Formula  Space group  Case  Theory  Remark  A_iso(⁶⁹Ga) [MHz]  ⁶⁹Ga anisotropic hyperfine parameter b (A∥ = a + 2b) [MHz]
wurtzite GaN  P63mc  Mn on Ga's site next to interstitial Be, charge +2, spin 2, about Cs symmetry, nucleus: Ga with 4 N at 1.94 to 1.98 Å, 3.15 Å from the atom with the most spin, mean of 2 alike  hybrid DFT (HSE06)  the isotropic part lacks core polarization  9.05  0.61